Computed values

Formula  Symmetry  Method  ΔE_mix vs. Cm Cu₂ZnSiSe₃Te and Cm Cu₂ZnGeSe₃Te [meV/atom]
ordered Cu₂ZnSi₀.₅Ge₀.₅Se₃Te  Pm  PBEsol  0.889